Simulation summary

formula & space group & theory & result \\
\hline
ZnBaOTe & No. 186 & PBEsol+U & hole effective mass (harmonic mean over directions) 0.346 m_e \\
Hf2PtSe6 & R-3 & r2SCAN+D3(BJ)+SOC & hole effective mass (harmonic mean over directions) 0.335 m_e \\
BeCd₂SSe₂ & No. 156 & HLE17 & hole effective mass (harmonic mean over directions) 0.501 m_e \\
HfSn₂SiO₆ & No. 146 & rVV10 & hole effective mass (harmonic mean over directions) 0.516 m_e; Hill shear modulus 27.89 GPa; E_VRH 69.67 GPa; elastic constant C11 181.8 GPa; elastic constant C12 68.04 GPa \\